Computed values

Crystal & Symmetry & Functional & V/N [Å³ per atom] \\
\hline
monoclinic In$_{24}$IrAs$_7$Se$_{24}$ & Cm, monoclinic & r²SCAN+rVV10 & 29.1 \\